| formula | method | remark | excess energy of Pt on a substitutional site over the most favorable Pt configuration there [eV] | relative energy of the substitutional Pt–vacancy pair on Cu sites, referenced to the most stable Pt state there [eV] | energy difference between the Pt interstitial or interstitialcy and the most stable state of Pt there [eV] |
|---|---|---|---|---|---|
| intergranular diffusion of Pt along the Σ5 (210)[001] symmetrical tilt boundary in fcc Cu | r2SCAN | this method missed its lab check | 0.00 | 0.48 | 0.29 |